[r²SCAN] amorphous indium gallium zinc oxide with an atomic ratio of In:Ga:Zn = 3:1:2, In atom (bonded to 4 O; to 6 O without the defect; 2.69 Å from the defect) at an O vacancy (charge 0; the missing O was bonded to 2 In, 1 Ga and 1 Zn; nearest metals In at 1.7 Å, Ga at 1.8 Å, In at 2.7 Å, Zn at 2.7 Å and Ga at 3.6 Å) (remark: such values missed their lab check, which had only other elements; a learned potential made the glass): QCC C_Q for In-115 = -317 MHz, ηQ = 0.67
[rev-vdW-DF2] adsorbed CH3CH(CH3)OH on Ir(111) with preadsorbed CO at 7.8 per nm², 1.03 nm² cell (remark: the layer rearranges into a higher form than its reference, and a lower one may exist): q_Bader(ads) = 0.14 e, ΔWF on adsorption = -0.73 eV, highest harmonic wavenumber of the adsorbate = 3503 cm-1
[HSE06 on r2SCAN geometries] amorphous indium gallium zinc oxide with an atomic ratio of In:Ga:Zn = 2:1:3, O atom (bonded to 1 In, 1 Ga and 2 Zn; to 1 In and 2 Zn without the defect; 2.61 Å from the defect) at interstitial H (charge -1; as H on metal; nearest metals Zn at 1.6 Å, Zn at 1.7 Å, Ga at 2.5 Å, Zn at 2.5 Å and Ga at 3.0 Å) (remark: such values missed their lab check; a learned potential made the glass; usually not the lowest form at this charge): NQCC C_Q for ¹⁷O = -2.18 MHz
[r2SCAN + T-matrix and Boltzmann transport] rhombohedral ZnInGaO4 (R3m), silicon incorporated on the oxygen sublattice (Si_O), ordered model, (1 Zn + 3 In)-coordinated O site, charge +4, Si relaxed off the site, like an interstitial beside a vacancy, no free-carrier scattering, 1e20 defects/cm³, 300 K, relaxation-time approximation (remark: this method missed its lab check on dopants that give free carriers; the defect's scattering is probably a little low; the real, disordered material conducts heat much less well; rough, as an atom is too loosely held to be harmonic): vibrational frequency below which modes carry 50% of the phonon heat flux = 0.99 THz, Λph at 50% cumulative κph = 170 nm
[PBE0-D3(BJ) on r2SCAN+rVV10 geometries] As2Se3 (amorphous), reaction As-As + HCl → As-Cl + H-As of one molecule with one As-As bond, at one 2.48 Å bond picked as typical, with the attacked As bonded to 2 Se and 1 As, and the leaving As to 2 Se and 1 As at angles of 97° and 102° to the bond (remark: not checked against measurements; a learned potential made the glass): energy of the molecular precursor state relative to the gas-phase molecule plus the empty glass = -0.26 eV
[r²SCAN] initially bare β-Si3N4(10-10), then modified (2 N replaced by 3 O: 0.8 per nm²), recoil ejection of Si from the surface, kick along the outward normal to the Si atom, which has 3 Si-N and 1 Si-O bonds to the surface and lies 2.20 Å below the highest atom, 1.32 nm² cell at 0 K (remark: on a coarse k-mesh that may miss the band edges): calculated slab band gap before the recoil = 2.25 eV
[r²SCAN] O-deficient, Ca-doped monoclinic HfO2 (P21/c), 6.25% of cation sites holding Ca and 3.12% of O sites empty for charge neutrality, clamped to the polar phase's (001) plane at +2% biaxial strain, in its own lowest orientation, one quasi-random Hf30Ca2O62 cell (remark: not checked against measurements): energy referenced to the polar Pca21 film = -73.5 meV per formula unit
[RPBE ΔSCF on r2SCAN+rVV10 geometries] clean (100) surface of TiN, surface Ti atom (bonded to 5 N, and to C of the adsorbate; 0.1 Å below the adsorbate-free surface's top heavy atom) beside intact adsorbed CF2, coverage 0.86 per nm² (remark: its lab check passed, but had no case like this): binding energy offset of the titanium 2p3/2 photoemission peak from the substrate's own peak = 0.06 eV